Simulation summary

Crystal & Symmetry & Case & Theory & Result \\
\hline
FeScSe$_{3}$ & Cmc2$_{1}$ & - & r²SCAN+rVV10 & atomic volume 24.3 Å³/atom \\
BiNbO$_{6}$Re & Pc & - & DFT-HSE06 & calculated lowest direct bandgap 1.99 eV; theoretical density 7.82 g/cm³; energy relative to the most stable decomposition products 136 meV per atom \\
LiNaS & P4/nmm & - & DFT-HSE06 & calculated lowest direct bandgap 4.20 eV; theoretical density 1.97 g/cm³; energy relative to the most stable decomposition products -8 meV per atom \\
Co7Ni & Fm-3m & - & DFT-r2SCAN & maximum local magnetic moment 1.99 μ_B; magnetization 1.86 T; absolute DOS spin polarization at E$_{F}$ 68 %; magnetic energy difference ΔE = E$_{other}$ − E$_{FM}$ (lowest-energy other order) 117 meV per magnetic atom \\
Fe$_{2}$O$_{5}$Si & I4$_{1}$/amd & - & r²SCAN+U & shear modulus 90 GPa; elastic modulus (E) 234 GPa \\
Cu11O6 & P21/c & - & DFT-r2SCAN & maximum local magnetic moment 0.56 μ_B; magnetization 0.00 T; absolute DOS spin polarization at E$_{F}$ 0.00 %; magnetic energy difference ΔE = E$_{other}$ − E$_{FM}$ (lowest-energy other order) -48 meV per magnetic atom \\
B$_{24}$Br$_{6}$FN$_{22}$O$_{2}$Sb$_{5}$ & P1 & (017) surface & r²SCAN+rVV10 & γ$_{surf}$ 0.15 J m⁻² \\
FeMn & P4/nmm & - & DFT-r2SCAN & shear modulus 65 GPa; elastic modulus (E) 157 GPa \\
AlMoO$_{7}$P & R$\bar{3}$m & - & r²SCAN+rVV10 & calculated lowest direct bandgap 1.99 eV \\
CaB2TeO6 & P1 & - & DFT-r2SCAN & formation enthalpy -2.30 eV/atom \\
BMn$_{3}$ & P4$_{2}$/n & double counting: fixed, bands: pbesol, kelvin: 600 & PBEsol+DMFT at 600 K with a fixed double counting, paramagnetic & paramagnetic DMFT band gap 0.0 eV; DMFT quasiparticle mass enhancement m*/m$_{b}$ 2.53; linear specific-heat coefficient γ (DMFT, per f.u.) 36.9 mJ/(mol K²); DMFT local moment m$_{loc}$ on long timescales 1.28 μ_B; largest instantaneous local magnetic moment along one axis from DMFT 2.40 μ_B \\
F$_{6}$LaMn & Cmcm & - & r²SCAN+U & atomic volume 14.1 Å³/atom \\
Cr$_{4}$S$_{3}$Se$_{3}$ & Cmc2$_{1}$ & - & r²SCAN+rVV10 & maximum local magnetic moment 2.75 μ_B; magnetization 0.00 T; magnetic energy difference ΔE = E$_{other}$ − E$_{FM}$ (lowest-energy other order) -17 meV per magnetic atom \\
Fe7B3 & P63mc & - & DFT-r2SCAN & bulk modulus 214 GPa \\
Ta3Ir3Bi2 & P-1 & - & r²SCAN+rVV10 & net magnetization 0.00 μB/atom \\
Ba$_{2}$CoCu$_{2}$N$_{2}$ & Cmce & - & DFT-PBEsol & shear modulus 25 GPa; elastic modulus (E) 67 GPa \\